alpha-AlF3 (01-12) slab with one surplus AlF3 formula unit on the surface, ligand transfer F* + HCl → Cl* + HF, which hands Cl to the added Al atom (originally bonded to 5 F), 1.92 nm² cell by transition-state theory on HSE06-D3(BJ)//r2SCAN+rVV10 (remark: r2SCAN+rVV10 missed its lab check on barriers; a higher saddle may lie on the way; the barrier may be largely the molecule's release from another site) → log10 of the rate of crossing the barrier in s⁻¹ (from the gas at 1 Torr, per free site, 250 °C) -3.2, log10 of the rate of crossing the barrier in s⁻¹ (from the gas at 1 Torr, per free site, 350 °C) -2.2, log10 of the rate constant of crossing the barrier in s⁻¹ (from the adsorbed state, 150 °C) -4.8, log10 of the rate constant of crossing the barrier in s⁻¹ (from the adsorbed state, 250 °C) -1.3, log10 of the rate constant of crossing the barrier in s⁻¹ (from the adsorbed state, 350 °C) 1.1
a-SiO2, surface OH number density = 4.1 per nm², etch step (*O)2SiF(OH) + HF(g) → (*O)SiF2(OH) + *OH (HF breaking the Si-O back bond), at a site where one Si atom starts bonded to F at 1.59, O at 1.59, O at 1.61, O at 1.63 Å, 1.45 nm² cell by transition-state theory on RPBE//r2SCAN+rVV10 (remark: r2SCAN+rVV10 missed its lab check on barriers; a higher saddle may lie on the way; one patch of a glass that a learned potential made; one site of one small amorphous model; the reference surface relaxed to a lower form; the surface is metastable, as it has a lower form) → log10 of the rate of crossing the barrier in s⁻¹ (from the gas at 1 Torr, per free site, 250 °C) -6.2, log10 of the rate of crossing the barrier in s⁻¹ (from the gas at 1 Torr, per free site, 600 °C) -2.7, log10 of the rate constant of crossing the barrier in s⁻¹ (from the adsorbed state, 25 °C) -6.9, log10 of the rate constant of crossing the barrier in s⁻¹ (from the adsorbed state, 250 °C) 1.3
Ge(110), with one H on each top Ge atom, etch step (*Ge)(*GeH)2GeH + HCl(g) → (*Ge)(*GeH)GeHCl + *GeH2 (HCl breaking the Ge-Ge chain bond), 1.36 nm² cell by transition-state theory on rev-vdW-DF2//r2SCAN+rVV10 (remark: r2SCAN+rVV10 missed its lab check on barriers) → log10 of the rate of crossing the barrier in s⁻¹ (from the gas at 1 Torr, per free site, 25 °C) -23.7, log10 of the rate of crossing the barrier in s⁻¹ (from the gas at 1 Torr, per free site, 250 °C) -12.0, log10 of the rate of crossing the barrier in s⁻¹ (from the gas at 1 Torr, per free site, 600 °C) -5.7, log10 of the rate constant of crossing the barrier in s⁻¹ (from the adsorbed state, 25 °C) -16.9
hydrogen-passivated silicon (001) surface with 2×1 periodicity, reaction BCl3(g) + H* → BCl2* + HCl(g) (exchange with a surface group; the two bonds swap partners) at a surface Ge atom next to Ge, 2.36 nm² cell by transition-state theory on r2SCAN+rVV10 (remark: not checked against measurements) → log10 of the rate of crossing the barrier in s⁻¹ (from the gas at 1 Torr, per free site, 400 °C) -6.3, log10 of the rate of crossing the barrier in s⁻¹ (from the gas at 1 Torr, per free site, 600 °C) -4.3, log10 of the rate of crossing the barrier in s⁻¹ (from the gas at 1 Torr, per free site, 800 °C) -2.9, log10 of the rate of crossing the barrier in s⁻¹ (from the gas at 1 Torr, per free site, 1000 °C) -2.0, log10 of the rate constant of crossing the barrier in s⁻¹ (from the adsorbed state, 400 °C) 2.5, log10 of the rate constant of crossing the barrier in s⁻¹ (from the adsorbed state, 600 °C) 4.8
Cl-covered Si(001)-2×1, reaction Ge2H6(g) + Cl* → GeH3* + GeH3Cl(g) (exchange with a surface group; the two bonds swap partners) at a surface Si atom, 2.36 nm² cell by transition-state theory on rev-vdW-DF2//r2SCAN+rVV10 (remark: not checked against measurements) → log10 of the rate of crossing the barrier in s⁻¹ (from the gas at 1 Torr, per free site, 400 °C) -14.1, log10 of the rate of crossing the barrier in s⁻¹ (from the gas at 1 Torr, per free site, 600 °C) -10.5, log10 of the rate of crossing the barrier in s⁻¹ (from the gas at 1 Torr, per free site, 800 °C) -8.2, log10 of the rate of crossing the barrier in s⁻¹ (from the gas at 1 Torr, per free site, 1000 °C) -6.6, log10 of the rate constant of crossing the barrier in s⁻¹ (from the adsorbed state, 400 °C) -5.1
clean Ag(111) surface, etch step HF(g) → F (on 1 Ag) + H (on 3 Ag) (HF breaking its H-F bond), 1.15 nm² cell by transition-state theory on r2SCAN+rVV10 (remark: not checked against measurements) → log10 of the rate of crossing the barrier in s⁻¹ (from the gas at 1 Torr, per free site, 25 °C) -10.0, log10 of the rate of crossing the barrier in s⁻¹ (from the gas at 1 Torr, per free site, 250 °C) -4.1, log10 of the rate of crossing the barrier in s⁻¹ (from the gas at 1 Torr, per free site, 600 °C) -0.9, log10 of the rate constant of crossing the barrier in s⁻¹ (from the adsorbed state, 25 °C) -5.2, log10 of the rate constant of crossing the barrier in s⁻¹ (from the adsorbed state, 250 °C) 1.9
clean m-HfO2(001), etch step *Hf + *OH + HF(g) → *Hf-F + H2O(g) (HF turning OH into H2O; once the site has reacted with 1 HF), 1.06 nm² cell by transition-state theory on HSE06-D3(BJ)//r2SCAN+rVV10 (remark: not checked against measurements; a lower path may exist; the products lie above the transition state; the surface is metastable, as it has a lower form) → log10 of the rate of crossing the barrier in s⁻¹ (from the gas at 1 Torr, per free site, 250 °C) 2.8, log10 of the rate of crossing the barrier in s⁻¹ (from the gas at 1 Torr, per free site, 600 °C) 2.7, log10 of the rate constant of crossing the barrier in s⁻¹ (from the adsorbed state, 25 °C) 2.3, log10 of the rate constant of crossing the barrier in s⁻¹ (from the adsorbed state, 250 °C) 6.8, log10 of the rate constant of crossing the barrier in s⁻¹ (from the adsorbed state, 600 °C) 9.3
β-Si3N4(0001) with 6.0 NH2 and 6.0 NH per nm², etch step (*N)2(*NH)Si(NH2) + HF(g) → (*N)2(*NH)SiF + NH3(g) (HF replacing NH2), 1.50 nm² cell by transition-state theory on RPBE//r2SCAN+rVV10 (remark: r2SCAN+rVV10 missed its lab check on barriers) → log10 of the rate of crossing the barrier in s⁻¹ (from the gas at 1 Torr, per free site, 250 °C) -5.9, log10 of the rate of crossing the barrier in s⁻¹ (from the gas at 1 Torr, per free site, 600 °C) -2.5, log10 of the rate constant of crossing the barrier in s⁻¹ (from the adsorbed state, 25 °C) -9.8, log10 of the rate constant of crossing the barrier in s⁻¹ (from the adsorbed state, 250 °C) -0.2, log10 of the rate constant of crossing the barrier in s⁻¹ (from the adsorbed state, 600 °C) 4.9
clean Cu(111) surface, etch step HF(g) → F (on 3 Cu) + H (on 3 Cu) (HF breaking its H-F bond), 0.88 nm² cell by transition-state theory on rev-vdW-DF2//r2SCAN+rVV10 (remark: not checked against measurements) → log10 of the rate of crossing the barrier in s⁻¹ (from the gas at 1 Torr, per free site, 25 °C) -6.6, log10 of the rate of crossing the barrier in s⁻¹ (from the gas at 1 Torr, per free site, 250 °C) -2.1, log10 of the rate of crossing the barrier in s⁻¹ (from the gas at 1 Torr, per free site, 600 °C) 0.5, log10 of the rate constant of crossing the barrier in s⁻¹ (from the adsorbed state, 25 °C) -0.6
NH2/NH3-terminated AlN(0001) (3:1 ratio, all topmost Al sites occupied), etch step *Al + *NH2 + HF(g) → *Al-F + NH3(g) (HF turning NH2 into NH3), 1.00 nm² cell by transition-state theory on RPBE//r2SCAN+rVV10 (remark: not checked against measurements; a higher saddle may lie on the way; the polar slab has an unscreened field; the saddle covers only a later part of the step) → log10 of the rate of crossing the barrier in s⁻¹ (from the gas at 1 Torr, per free site, 25 °C) -25.6, log10 of the rate of crossing the barrier in s⁻¹ (from the gas at 1 Torr, per free site, 250 °C) -13.9, log10 of the rate of crossing the barrier in s⁻¹ (from the gas at 1 Torr, per free site, 600 °C) -7.7, log10 of the rate constant of crossing the barrier in s⁻¹ (from the start of the path, 25 °C) -22.0, log10 of the rate constant of crossing the barrier in s⁻¹ (from the start of the path, 250 °C) -7.2, log10 of the rate constant of crossing the barrier in s⁻¹ (from the start of the path, 600 °C) 0.7
Si(001)-(2×1) with H on the surrounding sites and one subsurface C atom right under the reaction site, reaction Si2H6(g) → SiH3* + SiH3* (dissociative adsorption) at the two atoms of one dimer (bare Si and bare Si), 2.36 nm² cell by transition-state theory on HSE06-D3(BJ)//r2SCAN+rVV10 with a ωB97M-V cluster correction (remark: r2SCAN+rVV10 missed its lab check on barriers; a lower path may exist) → log10 of the rate of crossing the barrier in s⁻¹ (from the gas at 1 Torr, per free site, 400 °C) 0.9, log10 of the rate of crossing the barrier in s⁻¹ (from the gas at 1 Torr, per free site, 600 °C) 1.2, log10 of the rate of crossing the barrier in s⁻¹ (from the gas at 1 Torr, per free site, 800 °C) 1.5, log10 of the rate of crossing the barrier in s⁻¹ (from the gas at 1 Torr, per free site, 1000 °C) 1.7, log10 of the rate constant of crossing the barrier in s⁻¹ (from the adsorbed state, 400 °C) 7.5, log10 of the rate constant of crossing the barrier in s⁻¹ (from the adsorbed state, 600 °C) 8.6
otherwise clean GaAs(001) with the β2(2×4) reconstruction, reaction PH3(g) + CH3* → PH2* + CH4(g) (exchange with a surface group; the molecule's H atom bonds to the surface group's C atom, and the rest of the molecule stays on the surface) at a surface Ga atom at the trench's edge, a neighbouring As bears H, 2.55 nm² cell by transition-state theory on RPBE//r2SCAN+rVV10 (remark: not checked against measurements) → log10 of the rate of crossing the barrier in s⁻¹ (from the gas at 1 Torr, per free site, 400 °C) -8.4, log10 of the rate of crossing the barrier in s⁻¹ (from the gas at 1 Torr, per free site, 550 °C) -6.4, log10 of the rate of crossing the barrier in s⁻¹ (from the gas at 1 Torr, per free site, 700 °C) -5.1
hydroxylated β-Ga2O3(010) with a terminal-OH coverage of 5.8 per nm² and a bridging-OH coverage of 5.8 per nm², reaction O-H* + ZnCl2 → O-ZnCl* + HCl (first ligand exchange), 1.37 nm² cell by transition-state theory on rev-vdW-DF2//r2SCAN+rVV10 (remark: r2SCAN+rVV10 missed its lab check on barriers; a higher saddle may lie on the way; a lower path may exist; the saddle covers only a later part of the step) → log10 of the rate of crossing the barrier in s⁻¹ (from the gas at 1 Torr, per free site, 400 °C) 4.2, log10 of the rate constant of crossing the barrier in s⁻¹ (from the start of the path, 100 °C) 0.4, log10 of the rate constant of crossing the barrier in s⁻¹ (from the start of the path, 200 °C) 3.1, log10 of the rate constant of crossing the barrier in s⁻¹ (from the start of the path, 300 °C) 4.9, log10 of the rate constant of crossing the barrier in s⁻¹ (from the start of the path, 400 °C) 6.1
clean GaN(10-10), reaction N2H4(g) → NH2* + NH2* (dissociative adsorption; NH2 goes to the Ga atom and NH2 to the N atom) at two top atoms that surface each other across a trough (bare Ga and bare N), 1.32 nm² cell by transition-state theory on RPBE//r2SCAN+rVV10 (remark: r2SCAN+rVV10 missed its lab check on barriers) → log10 of the rate of crossing the barrier in s⁻¹ (from the gas at 1 Torr, per free site, 700 °C) -3.1, log10 of the rate of crossing the barrier in s⁻¹ (from the gas at 1 Torr, per free site, 900 °C) -2.1, log10 of the rate of crossing the barrier in s⁻¹ (from the gas at 1 Torr, per free site, 1100 °C) -1.3, log10 of the rate constant of crossing the barrier in s⁻¹ (from the adsorbed state, 700 °C) 3.3, log10 of the rate constant of crossing the barrier in s⁻¹ (from the adsorbed state, 900 °C) 5.3, log10 of the rate constant of crossing the barrier in s⁻¹ (from the adsorbed state, 1100 °C) 6.7
adsorbate-free amorphous InGaZnO4, etch step *In + *OH + HF(g) → *In-F + H2O(g) (HF turning OH into H2O, with its F going to In; once the site has reacted with 1 HF), 1.16 nm² cell by transition-state theory on rev-vdW-DF2//r2SCAN+rVV10 (remark: not checked against measurements; one patch of a glass that a learned potential made; the products lie above the transition state) → log10 of the rate of crossing the barrier in s⁻¹ (from the gas at 1 Torr, per free site, 250 °C) 4.0, log10 of the rate of crossing the barrier in s⁻¹ (from the gas at 1 Torr, per free site, 600 °C) 3.3, log10 of the rate constant of crossing the barrier in s⁻¹ (from the adsorbed state, 25 °C) 8.9, log10 of the rate constant of crossing the barrier in s⁻¹ (from the adsorbed state, 250 °C) 10.1, log10 of the rate constant of crossing the barrier in s⁻¹ (from the adsorbed state, 600 °C) 10.7